Calculations on an N atom (in N2; bonded to N, and to Ru of the surface) of reacted N2O (split into N2 (on Ru) and O (on Ru)) on Ru(0001) (clean surface) (adsorbate coverage of 0.99 per nm²) with r2SCAN+rVV10 (remark: other products may be lower) yield a r(N-N) of 1.11 Å, a distance from adsorbate N to the bonded surface Ru atom of 1.98 Å and a height relative to the topmost heavy atom of the surface before adsorption of 2.1 Å.
Calculations on N on O's site next to N on O's site in α-Al2O3 [R-3c] (charge +2, C1 symmetry) with RPBE at r2SCAN's lattice yield a N-N bond distance at the defect site of 1.306 Å.